compound; case; method; remark; zero-point correction to the adsorption energy before reaction [eV]; zero-point correction to the reaction energy (from the separated reactants to the separated products) [eV]
hydroxylated rutile SnO2(110) with 4.7 terminal and 4.7 bridging OH groups per nm²; reaction O-H* + Sn(tBu)(NMe2)3 → O-Sn(tBu)(NMe2)2* + HNMe2 (first ligand exchange), 1.29 nm² slab cell; r2SCAN+rVV10; sensitive to the slab's thickness; 0.03; 0.01